{"compound": "single Ir_Si substitutional defect in the first atomic layer of tetragonal MoSi2(110) with mixed Mo/Si termination", "method": "rev-vdW-DF2", "signed vertical distance of Ir above the clean slab's top atoms [Å]": 0.21, "Ir displacement from the ideal lattice site [Å]": 0.22, "distance from the iridium atom to its nearest molybdenum neighbor [Å]": 2.60, "distance from the iridium atom to its nearest silicon neighbor [Å]": 2.60, "Ir Bader charge [e]": -0.78, "maximal displacement magnitude among host atoms [Å]": 0.06}